Cl on Si's site near Si on Zr's site in zirconium disilicide (ZrSi2) (space group Cmcm) was studied in DFT-r2SCAN (remark: not checked against measurements), where its formation energy relative to that of off-center Cl on Zr's site equals -0.31 eV.

Within r2SCAN on HSE06 geometries, a substitutional K impurity at the Al site (K_Al) in wurtzite aluminum nitride (charge +1, spin 3/2, about C3v symmetry, nucleus: N with 4 Al at 1.90 to 1.97 Å and 1 K at 2.92 Å, 3.19 Å from the atom with the most spin) (remark: a state with opposed spins is lower; the ground state is unsure) is found to have a ¹⁴N NQCC of 0.22 MHz and a Voronoi spin population of the atom of 0.023 electrons.

Within r2SCAN+rVV10//rev-vdW-DF2, Ru(MeCp)2 adsorbed on Ru(0001) precovered with 10.1 H per nm² (1.59 nm² cell) (remark: the same calculation in rev-vdW-DF2 missed its lab check on clean surfaces; the search may have missed a lower arrangement of the layer) is found to have an adsorption energy, with more negative values meaning stronger binding of -1.45 eV and a change in adsorption energy relative to the clean surface (positive = weaker binding) of 0.19 eV.

Within r2SCAN+rVV10, the band of the bend of OH bonded to Ga and In (the 4th highest in wavenumber of 4 such; one mode per cell) at the reacting site before the step O-H* + MoO2Cl2 → O-MoO2Cl* + HCl on amorphous InGaZnO4 with 6.9 OH per nm² (1.2 nm² cell) (remark: not checked against measurements; one small patch, and a learned potential made the glass; less sure, as it couples to atoms that were held) is found to have a surface-normal component of the infrared intensity per cell of 19 km/mol.

Within DFT-r2SCAN, an O atom (bonded to 2 Ga and 2 Zn at 1.93 to 2.01 Å) in a-GaZnO (Ga:Zn = 2:1) (defect-free, melt-quenched sample 4) (remark: such values missed their lab check; a learned potential made the glass) is found to have a ¹⁷O QCC (C_Q) of 2.66 MHz and an EFG asymmetry parameter η of 0.47.

A free-standing (110) nanofilm (thickness 1.7 nm) of purple plague (AuAl2) (space group Fm-3m) (8-layer slab at 300 K, current in the [1-10] direction) was studied in PBEsol on rescaled r2SCAN geometries (remark: not checked against measurements), where its width-normalized ballistic conductance at ΔEF = -0.2 eV equals 15.3 G₀/nm, its width-normalized ballistic conductance at ΔEF = -0.1 eV equals 15.2 G₀/nm, its width-normalized ballistic conductance at ΔEF = +0.1 eV equals 14.9 G₀/nm and its width-normalized ballistic conductance at ΔEF = +0.2 eV equals 14.0 G₀/nm.

Ta(CH3)Cl2 adsorbed on N-terminated ε-TaN(10-11) was studied in optB88-vdW//rev-vdW-DF2 (remark: the same calculation in rev-vdW-DF2 missed its lab check), where its E_form using solid Ta and CH4, HCl and H2 gases as references equals -3.95 eV.

Within RPBE//r2SCAN+rVV10, the etch step *W + *OH + HBr(g) → *W-Br + H2O(g) (HBr turning OH into H2O; once the site has reacted with 1 HBr) on W(110), with half a layer of O in threefold hollows (2×1) (1.13 nm² cell) (remark: not checked against measurements; a barrierless path may exist; a higher saddle may lie on the way; a lower path may exist; other bonds change too; the saddle covers only a later part of the step; the saddle covers only part of the step) is found to have a forward activation barrier starting from the adsorbed reactant of 0.41 eV, a transition state energy with respect to the separated reactants of 0.31 eV, a backward barrier from the adsorbed product state of 0.99 eV and an overall barrier including desorption (largest rise from any state to a later one) of 0.41 eV.

CH3CH* dissociating to CH3C* + H* on Al/Cu-terminated θ-CuAl2(101) was studied in r2SCAN+rVV10//rev-vdW-DF2 (remark: the same calculation in rev-vdW-DF2 missed its lab check), where its reaction barrier measured from the adsorbed reactant equals 1.09 eV.

the surface reaction Ir(CH2CHCH2)3* + O* ⟶ Ir(CH2CHCH2)2* + CH2CH(CH2)O* on the Ir(100) slab was studied in r2SCAN+rVV10//rev-vdW-DF2 (remark: this method puts whole depositions too far uphill), where its ΔrE for separately adsorbed species equals -4.25 eV.

Within RPBE//rev-vdW-DF2, SiH(CH3)3 on the (110) surface of molybdenum precovered with 8.0 chlorine atoms per nm² (in-plane cell area 1.12 nm²) (remark: the same calculation in rev-vdW-DF2 missed its lab check on clean surfaces) is found to have an adsorption energy, with more negative values meaning stronger binding of 0.26 eV.

Within r2SCAN on r2SCAN+rVV10 geometries, intact adsorbed BH3 on amorphous HfO2 with 6.7 OH groups/nm² (adsorbate coverage of 0.84 per nm²) (remark: one small patch, and a learned potential made the glass) is found to have a ΔVL on adsorption with respect to the adsorbate-free substrate of 0.18 eV.